Calculated properties

According to r²SCAN, HfPd6Sb in P4/mmm, no. 123 has an electrons per atom (filled shells, Hf 5d) of 2.7, a band centre from the Fermi level (filled shells, Hf 5d) of -3.49 eV, an electrons per atom (filled shells, Pd 4d) of 9.3, a band centre from the Fermi level (filled shells, Pd 4d) of -3.27 eV, an electrons per atom (filled shells, Sb 5s) of 1.6 and a band centre from the Fermi level (filled shells, Sb 5s) of -10.15 eV.
According to r²SCAN, YPtAu2 in Cmcm, no. 63 has an energy of formation of -0.8 eV per atom.
According to HSE, LaSc2Ir9 in R-3m, no. 166 has a computed band gap of 0.0 eV.
According to r2SCAN+U, AgCu(SO4)2 in R-3, no. 148 has a net moment of 0.2 μB per atom.
According to r²SCAN, ZrAuZn in P-62m, no. 189 has a permittivity at 633 nm (ε1) of 0.79 and a permittivity at 633 nm (ε2) of 29.
At the r²SCAN level, K2In2B2P4O16(OH)2 in P-1, no. 2 shows a gap slope with pressure of 84.0 meV/GPa, a computed gap slope with log volume of -4.64 eV, a computed least direct gap slope with log volume of -4.15 eV and a hydrostatic bulk modulus of 55.2 GPa.
According to r²SCAN, NaYCu2P2 in P-3m1, no. 164 has an electrons per atom (filled shells, Y 4d) of 2.1, an electrons per atom (filled shells, Cu 3d) of 9.7, a band centre from the Fermi level (filled shells, Cu 3d) of -3.55 eV, an electrons per atom (filled shells, P 3p) of 4.3 and a band centre from the Fermi level (filled shells, P 3p) of -3.50 eV.
At the r2SCAN+rVV10 level, PtC10N2H10Cl4 in C2/m, no. 12 shows an electron mass (at 8° from c) of 1.9 m_e, an electron mass (along b) of 5.6 m_e and an electron mass (at 8° from the normal to the bc plane) of 6.0 m_e.
According to r²SCAN, CeYS3 in Pnma, no. 62 has a mean electron mass of 0.70 electron masses.
According to r2SCAN+SOC, Fe4Rh5Au in P4/mmm, no. 123 has an orbital moments (spins along c, Au) of 0.025 μB and an orbital moments (spins along a, Au) of 0.018 μB.
According to r2SCAN+rVV10, CsK(SH)2 in Pm, no. 6 has a nearest neighbours (H–S) of 1.35 Å, a nearest neighbours (K–S) of 3.38 Å and a nearest neighbours (Cs–S) of 3.39 Å.
At the r²SCAN level, Ni3P (trinickel phosphide) in P42/n, no. 86 shows a bulk modulus of 220 GPa. Measurements on Ni3P (schreibersite, I-4) find a bulk modulus of 195 GPa (298 K, isothermal, 3rd-order Birch-Murnaghan fit, powder and single-crystal data combined, synchrotron XRD compression).